Calculated properties

When B6N3As2P [P31m] is calculated with MS2 (remark: doubtful: it includes the strain energy of another functional's geometry), the mixing energy relative to B2NP and B2NAs in the P3m1 structure is -1.480 meV/atom.